Simulation summary

When Li substituting for Pt (Li_Pt) in tetragonal Pt2Si (1/32 substitution) is calculated with hybrid DFT (HSE06), the near-Fermi-level density of states (DOS, window half-width ≈ 0.4 eV) is 0.229 states/eV per atom.

When Ga4AlBN4BiSb (Cm, No. 8) is calculated with AM05, the near-Fermi-level density of states (DOS, window half-width ≈ 0.4 eV) is 0.224 states/eV per atom.

We ran DFT (PBEsol) on Cl substituting for O (Cl_O) (3-fold site) in V3BaO8 (R-3, No. 148) (1/24 substitution) and found that its near-Fermi-level density of states (DOS, window half-width ≈ 0.4 eV) is 0.313 states/eV per atom, its spin polarization near the Fermi level is 91.20 %, its M_tot per cell is 4 μ_B and its maximum site-projected spin moment is 0.984 μ_B.

We ran DFT (r2SCAN) on AlZr3N2 (P63/mmc, No. 194) and found that its near-Fermi-level density of states (DOS, window half-width ≈ 0.4 eV) is 0.412 states/eV per atom.

When a neutral Co-on-Sc antisite (Co_Sc) (12-fold site) in Co12Sc2P7 (P-6, No. 174) (simulation box of 42 atoms) is calculated with DFT (r2SCAN) (remark: doubtful: the average over energy may be far from the value at the Fermi level itself, and can even change the other way), the near-Fermi-level density of states (DOS, window half-width ≈ 0.4 eV) is 0.507 states/eV per atom and the spin polarization near the Fermi level is -5.18 %.

We ran r2SCAN-L on Zr4C3Si (P63/mmc, No. 194) (remark: doubtful) and found that its near-Fermi-level density of states (DOS, window half-width ≈ 0.4 eV) is 0.216 states/eV per atom.

We ran hybrid DFT (HSE06) on Ti2MnIr2CuGa2 (P-4m2) and found that its near-Fermi-level density of states (DOS, window half-width ≈ 0.4 eV) is 0.242 states/eV per atom.

When a neutral vanadium-on-Ir antisite in AlIrV6 (Pm-3, No. 200) (simulation box of 32 atoms) is calculated with DFT (PBEsol), the near-Fermi-level density of states (DOS, window half-width ≈ 0.4 eV) is 0.945 states/eV per atom.